Simulation summary

SrZnCl4 (I41/a) by r2SCAN → volume 25.4 Å³ per atom